Computed values

[PET-OMAD-S (machine-learned potential)] Ga6AsSb5 (space group Cm): volume = 27.5 Å3/atom
[BLYP] L12 Pd3Fe (space group Pm-3m) (remark: doubtful): Fermi-surface average of vF = 2.701 10⁵ m/s